crystal, method, remark, result
glassy Ge0.29As0.05Se0.66, r2SCAN, a learned potential made the glass, dielectric constant κ (static) 8.56
glassy Ge0.35Sb0.15Se0.5, r2SCAN with HSE06's shift, "a learned potential made the glass; this method failed a lab check: Tauc gap, between like materials", calculated optical band gap (Tauc) 0.698 eV
"glassy Se-Ga-Ge (30 at.% Ga and 20 at.% Ge, balance Se)", r2SCAN+rVV10, a learned potential made the glass, dens. 4.896 g/cm³; tensile modulus 43.5 GPa; average coordination number 3.31; bond length averaged over all bonds 2.475 Å; ΔEf -0.391 eV atom⁻¹
glassy Si0.21Te0.27Se0.52, r2SCAN, a learned potential made the glass, dielectric constant κ (static) 11.3
glassy La0.5Ti0.35Sc0.15O1.68, r2SCAN, a learned potential made the glass, dielectric constant κ (static) 23.5
"glassy boron-carbon-nitrogen-hydrogen (27 at.% B, 5 at.% C, 23 at.% N and 45 at.% H, 1.897 g/cm3)", r2SCAN, a learned potential made the glass, dielectric constant κ (static) 5.17
"glassy silicon boron oxynitride (B/(Si+B) = 0.28, N/(N+O) = 0.51)", r2SCAN+rVV10, a learned potential made the glass, dens. 2.562 g/cm³; tensile modulus 135 GPa; cation coordination number (mean) 3.66; bond length averaged over all bonds 1.632 Å; ΔEf -1.81 eV atom⁻¹
glassy Ge0.13Te0.37S0.5, r2SCAN+rVV10, a learned potential made the glass, dens. 3.952 g/cm³; tensile modulus 15.8 GPa; average coordination number 2.32; bond length averaged over all bonds 2.402 Å; ΔEf -0.0311 eV atom⁻¹
glassy La0.6Hf0.4O1.7, r2SCAN+rVV10, a learned potential made the glass, dens. 7.320 g/cm³; tensile modulus 92.4 GPa; cation coordination number (mean) 6.42; bond length averaged over all bonds 2.340 Å; ΔEf -3.74 eV atom⁻¹
"glassy silicon aluminum calcium oxynitride (Al/(Si+Al+Ca) = 0.36, Ca/(Si+Al+Ca) = 0.14, N/(N+O) = 0.3)", r2SCAN, a learned potential made the glass, dielectric constant κ (static) 8.27
"glassy hafnium lutetium lanthanum oxynitride (Lu/(Hf+Lu+La) = 0.12, La/(Hf+Lu+La) = 0.05, N/(N+O) = 0.5)", r2SCAN+rVV10, a learned potential made the glass, dens. 9.785 g/cm³; tensile modulus 153 GPa; cation coordination number (mean) 5.81; bond length averaged over all bonds 2.170 Å; ΔEf -2.69 eV atom⁻¹
amorphous C55B25N15Si5 at 3.049 g/cm³, r2SCAN+rVV10, a learned potential made the glass, tensile modulus 491 GPa; average coordination number 3.71; bond length averaged over all bonds 1.575 Å; ΔEf 0.158 eV atom⁻¹; pressure (p) 13 GPa
"glassy hafnium lutetium oxynitride (Lu/(Hf+Lu) = 0.36, N/(N+O) = 0.5)", r2SCAN with HSE06's shift, a learned potential made the glass, calculated optical band gap (Tauc) 3.28 eV; n at 633 nm 2.408
glassy Ga0.13Ge0.25Se0.62, r2SCAN with HSE06's shift, a learned potential made the glass, n at 1550 nm 2.606
"glassy silicon aluminum yttrium oxynitride (Al/(Si+Al+Y) = 0.405, Y/(Si+Al+Y) = 0.08, N/(N+O) = 0.22)", r2SCAN, a learned potential made the glass, formation energy E_f -2.60 eV atom⁻¹
glassy Ge0.43Sb0.26Se0.31, r2SCAN with HSE06's shift, a learned potential made the glass, n at 1550 nm 4.718
glassy Zr0.5La0.4Hf0.1O1.8, r2SCAN, a learned potential made the glass, dielectric constant κ (static) 24.3
glassy Si0.48Al0.32B0.2O1.74, r2SCAN+rVV10, a learned potential made the glass, dens. 2.329 g/cm³; tensile modulus 71.7 GPa; cation coordination number (mean) 3.87; bond length averaged over all bonds 1.631 Å; ΔEf -2.92 eV atom⁻¹
"glassy aluminum silicon oxynitride (Si/(Al+Si) = 0.5, N/(N+O) = 0.4)", r2SCAN with HSE06's shift, a learned potential made the glass, calculated optical band gap (Tauc) 5.35 eV; n at 633 nm 1.803
glassy Ga0.2Ge0.25As0.06Se0.49, r2SCAN with HSE06's shift, a learned potential made the glass, n at 1550 nm 3.142
amorphous Si66La26B8 oxide, r2SCAN+rVV10, a learned potential made the glass, dens. 3.528 g/cm³; tensile modulus 66.8 GPa; cation coordination number (mean) 4.69; bond length averaged over all bonds 1.952 Å; ΔEf -3.16 eV atom⁻¹
amorphous As₂₄Ge₁₁.₅S₂₅.₈Se₃₈.₇, r2SCAN+D3, a learned potential made the glass, formation energy E_f -0.112 eV atom⁻¹
"glassy silicon yttrium titanium oxynitride (Y/(Si+Y+Ti) = 0.34, Ti/(Si+Y+Ti) = 0.06, N/(N+O) = 0.28)", HSE06, a learned potential made the glass, calculated Eg (with band tails) 3.67 eV
glassy Si0.5K0.3P0.15Na0.05O1.55, r2SCAN, a learned potential made the glass, dielectric constant κ (static) 5.25
amorphous Si73La27 oxynitride with 71% N, r2SCAN, a learned potential made the glass, dielectric constant κ (static) 13.6
amorphous As50Sb10Te40, r2SCAN+rVV10, a learned potential made the glass, dens. 5.413 g/cm³; tensile modulus 22.5 GPa; average coordination number 2.66; bond length averaged over all bonds 2.653 Å; ΔEf 0.0946 eV atom⁻¹
"glassy silicon yttrium aluminum oxynitride (Y/(Si+Y+Al) = 0.32, Al/(Si+Y+Al) = 0.27, N/(N+O) = 0.2)", r2SCAN, a learned potential made the glass, dielectric constant κ (static) 10.7
glassy Si0.53Ge0.47O2, r2SCAN+rVV10, a learned potential made the glass, dens. 2.840 g/cm³; tensile modulus 53.7 GPa; cation coordination number (mean) 4.02; bond length averaged over all bonds 1.681 Å; ΔEf -2.37 eV atom⁻¹
glassy Zn0.48Ge0.3Ga0.22O1.41, r2SCAN+rVV10, a learned potential made the glass, dens. 5.025 g/cm³; tensile modulus 85.5 GPa; cation coordination number (mean) 4.39; bond length averaged over all bonds 1.906 Å; ΔEf -1.73 eV atom⁻¹
glassy Zr0.5Bi0.3Te0.2O1.85, r2SCAN+rVV10, a learned potential made the glass, dens. 6.055 g/cm³; tensile modulus 67.6 GPa; cation coordination number (mean) 5.49; bond length averaged over all bonds 2.138 Å; ΔEf -2.48 eV atom⁻¹
glassy Ge0.08Se0.92, r2SCAN+rVV10, a learned potential made the glass, dens. 4.194 g/cm³; tensile modulus 11.9 GPa; average coordination number 2.16; bond length averaged over all bonds 2.365 Å; ΔEf 0.0184 eV atom⁻¹
glassy Ge0.37Sb0.33Se0.3, r2SCAN with HSE06's shift, "a learned potential made the glass; this method failed a lab check: Tauc gap, between like materials", calculated optical band gap (Tauc) 0.322 eV